reconstructed amorphous SiO$_2$ with F, one impact of a neutral 50 eV Ar atom, at 30° polar incidence onto a 0 K slab, trajectory passing 1.24 Å from O 2.6 Å below the top and 1.90 Å from Si 4.0 Å below the top, evaluated at the projectile's force maximum; r2SCAN (remark: not checked against measurements; one trajectory, not a mean; a learned potential made the glass); potential energy relative to the slab at rest and the projectile at infinity: 7.81 eV
p(2×2)-reconstructed Si(100) (initially bare, buckled dimers) after an uptake of 13.5 F atoms nm⁻², one impact of a neutral 75 eV Ar atom, impinging along the normal, 0.1 Å off the middle of the widest gap between top atoms, lateral distances 1.44 Å to F sitting 0.5 Å below the top and 0.89 Å to Si sitting 3.5 Å below the top, 0 K slab, when the force on the projectile peaks; PBEsol on r²SCAN geometries (remark: not checked against measurements; one trajectory, not a mean); potential energy relative to the slab at rest and the projectile at infinity: 31.95 eV